Compound & Symmetry & Case & Theory & Remark & Result \\
\hline
TiBr4 surface species on the silicon termination of C54-TiSi2(111) with CH3 preadsorbed at an areal density of 8.8 nm⁻² & - & surface cell area 1.36 nm² & optB88-vdW//rev-vdW-DF2 & the same calculation in rev-vdW-DF2 missed its lab check on clean surfaces; the surface itself rearranges; an adsorbed state may be short-lived; may include a further rebuilding of the surface; it binds differently on the clean surface & change in adsorption energy relative to the clean surface (positive = weaker binding) 0.30 eV \\
CHCHCHCHCCH adsorbed on the Hf/N-terminated HfN(100) surface & - & - & rev-vdW-DF2 & - & nearest surface Hf distance from adsorbate C 2.34 Å; maximum C–C bond distance in the adsorbate 1.50 Å \\
zirconium silicate (ZrSiO4) & I41/amd, tetragonal & substitutional Y impurity at the Zr site (Y_Zr), charge state -1 & DFT (r2SCAN) & such values missed their lab check; the frozen core may make Si's shifts 10 to 20% too large & mean initial-state Si 2p binding energy shift of 2 atoms at 3.0 Å from the defect centre, relative to the pristine crystal -0.43 eV; initial-state Si 2p core-level shift ΔE_B with respect to the perfect crystal for the atom at 3.7 Å from the defect centre -0.40 eV \\
monoclinic hafnium oxide & - & substitutional W impurity at the Hf site neighboring a substitutional Si impurity at the Hf site (W_Hf–Si_Hf), spin-polarized, total moment 1 μB at charge state -1 and 2 μB at charge state -2, not the lowest-energy structure but a metastable one at charge state -1 & DD-r2SCAN & may be a broken-symmetry spin state; a lower electronic state was found; such values missed their lab check & relaxation energy in charge state -1, from the equilibrium geometry of charge state -2 1.37 eV; Huang–Rhys factor S for relaxation in charge state -1 from the geometry of charge state -2 37; effective harmonic phonon energy of the q = -1 potential energy curve in the -1/-2 configuration coordinate diagram 32 meV; relaxation energy in charge state -2, from the equilibrium geometry of charge state -1 1.48 eV; Huang–Rhys factor S for relaxation in charge state -2 from the geometry of charge state -1 49; effective harmonic phonon energy of the q = -2 potential energy curve in the -1/-2 configuration coordinate diagram 26 meV \\